## intermetallic Zr<sub>2</sub>CuZn<sub>6</sub> in P-3m1
PBEsol results
bulk modulus: 116 GPa

## Rb2NaHgF6 in I4/m, (100) surface, 6.1 Å film
vdW-DF3-opt2 results
work function: 7.3 eV

## Lu<sub>3</sub>BiO<sub>3</sub> (lutetium bismuth oxide) in C2/m, Sb on the Bi site (Sb<sub>Bi</sub>), 1 in 4
r2SCAN results
lattice constant a: 12.81 Å
lattice constant b: 3.784 Å
lattice constant c: 11.51 Å
mean distance from the doped site to its 21 nearest neighbours: 3.525 Å
change in volume per atom: -0.410 %

## LaNi2Si2 in P4/nmm
MS1 results
density of states within about 0.2 eV of the Fermi level: 0.609 states/eV per atom

## intermetallic Pd<sub>2</sub>Cu<sub>7</sub> in P-31m
r2SCAN+SOC results
remark: doubtful: it includes the strain energy of another functional's geometry
formation energy: 0.0 eV per atom

## CdHg<sub>3</sub>ZnTe<sub>5</sub> (cadmium mercury zinc telluride) in Imm2, (100) surface plane, 4.5 Å film
PBEsol results
surface energy: 0.2 J/m²

## MnNiSn in P63/mmc, (11-20) surface, 8.6 Å film
PBEsol results
density of states within about 0.2 eV of the Fermi level: 0.812 states/eV per atom
spin polarisation near the Fermi level: -33.06 %
largest spin moment on one atom: 3.571 μB

## Cu<sub>5</sub>Ge (copper germanide) in Cmmm, neutral Cu-on-Ge antisite (Cu<sub>Ge</sub>), 36-atom cell, Ge-rich
rVV10 results
remark: doubtful: it includes the strain energy of another functional's geometry
formation energy: -0.5 eV

## MnRu5Al4 in P4/mmm, (110) surface, 4.2 Å film
LDA results
net magnetic moment: 0.3 μB per atom

## cubic double perovskite Sr<sub>2</sub>AlNbO<sub>6</sub>, Cu on the Nb site (Cu<sub>Nb</sub>), 1 in 4
r2SCAN results
calculated widest gap near the Fermi level: 3.118 eV
calculated gap between filled and empty levels: 0.039 eV

## EuPtGe in P213, Sr substituting for Eu, 1 in 8
PBEsol results
lattice constant a: 6.481 Å
mean distance from the doped site to its 20 nearest neighbours: 3.642 Å
change in volume per atom: 0.704 %

## intermetallic La<sub>3</sub>IrNi<sub>2</sub>Zn<sub>3</sub> in P-62m, (10-10) surface plane, 6.2 Å film
HSE06 results
remark: doubtful: it includes the strain energy of another functional's geometry
surface energy: 1.1 J/m²

## 8H polytype of CdI<sub>2</sub> in P3m1, Te on the I site (Te<sub>I</sub>) (site 2 of 8), 1 in 24
r2SCAN results
net spin moment of the cell: 1 μB
largest spin moment on one atom: 0.488 μB

## Ag<sub>2</sub>HgGeS<sub>2</sub>Se<sub>2</sub> in Fmm2, (110) surface plane, 11.5 Å film
PBEsol results
electron affinity: 5.1 eV

## Fe4Pd3Ni in I4/mmm
HSE06 results
calculated band gap: 0.0 eV

## intermetallic MgAgZn<sub>2</sub> in I-4m2, neutral Zn-on-Ag antisite (Zn<sub>Ag</sub>), 32-atom cell
HSE06 results
density of states within about 0.4 eV of the Fermi level: 0.231 states/eV per atom